vdW-DF run on ZnVAsO6 in Cm finished: formation energy = -1.71 eV atom⁻¹
PBE+U run on K2VS2O7 in P21212 finished: formation energy = -1.85 eV atom⁻¹
LDA run on PtIr3GeSi3 in Pm finished: formation energy = -0.66 eV atom⁻¹
PET-MAD-S 1.6 (machine-learned potential) run on ordered PbS0.5Se0.5 in P4/mmm (remark: doubtful: it includes the strain energy of another functional's geometry) finished: formation energy = -0.68 eV atom⁻¹
PET-OMat-S (machine-learned potential) run on Co2PtPd2Si5 in P4mm finished: formation energy = -0.28 eV atom⁻¹
LDA run on Li2H in P-3m1 finished: formation energy = -0.33 eV atom⁻¹
RPBE run on Ag2Cu2OS in Cmm2 (remark: doubtful: it includes the strain energy of another functional's geometry) finished: formation energy = -0.16 eV atom⁻¹
PBEsol run on KLaHfTiO6 in F-43m finished: formation energy = -3.14 eV atom⁻¹
PBE run on Pt2PdNiSi4 in Pm finished: formation energy = -0.59 eV atom⁻¹
PBE run on KSrNb2O6 in P4/mmm finished: formation energy = -2.76 eV atom⁻¹
rSCAN run on Ca2RhO4 in Cmce (remark: doubtful: it includes the strain energy of another functional's geometry) finished: formation energy = -2.28 eV atom⁻¹
LDA run on Al2NP in P-3m1 finished: formation energy = -0.49 eV atom⁻¹
PBEsol run on VBGe2 in P3m1 finished: formation energy = 0.31 eV atom⁻¹
PBEsol run on Sr2MgOsO6 in Fm-3m finished: formation energy = -2.32 eV atom⁻¹
PBEsol run on AgSn2AsBr2 in P-6m2 finished: formation energy = -0.31 eV atom⁻¹
vdW-DF-C09 run on Ge5C3 in P-43m finished: formation energy = 0.63 eV atom⁻¹